{"compound": "Y2ZrO5", "space_group": "Cmcm", "method": "DFT-r2SCAN", "computed least direct gap [eV]": 4.89}
{"compound": "B3 beryllium telluride", "measured": "smallest direct gap = 4.2 eV", "method": "DFT-r2SCAN", "computed least direct gap [eV]": 4.04}
{"compound": "magnesium zirconium oxide MgZr₄O₉", "space_group": "No. 85", "method": "DFT-HSE06", "computed least direct gap [eV]": 5.46, "computed band gap with spin-orbit coupling [eV]": 5.39, "density [g/cm³]": 5.58, "energy above competing phases [meV/atom]": 181}
{"compound": "yttrium orthoborate (YBO₃)", "space_group": "No. 167", "method": "DFT-HSE06", "computed least direct gap [eV]": 7.06, "density [g/cm³]": 4.14, "energy above competing phases [meV/atom]": 35}